DFT results

AgInTe2 (space group Pna2_1, No. 33) by HSE06 with spin–orbit coupling => intrinsic σ/τ at 600 K 0.00071 ×10¹⁸ per Ω m s, intrinsic σ/τ at 900 K 0.020 ×10¹⁸ per Ω m s
TaNiTe5 (space group Cmcm, No. 63) by r2SCAN+rVV10 (remark: without LO-TO splitting) => top zone-centre optical mode 231 1/cm
Na3LaNd2Te6 (space group C2/m, No. 12) by r2SCAN+rVV10 => mean atomic volume 33.2 A^3/atom
TbCoSi3 (space group I4mm, No. 107) by r2SCAN with spin–orbit coupling (remark: The undoped crystal's own electrons and holes change the coefficient by 10 μV/K or more up to 10²¹ per cm³ at 300 K, up to 10²¹ at 600 K and up to 10²¹ at 900 K, and the second set's often at heavier doping and lower temperature too. Those values, of which some even have their sign reversed, hang on the overlap, and on giving electrons and holes the same relaxation time) => 300 K thermoelectric power (TEP) without doping 1 μV K⁻¹, 600 K thermoelectric power (TEP) without doping 0 μV K⁻¹, 900 K thermoelectric power (TEP) without doping -1 μV K⁻¹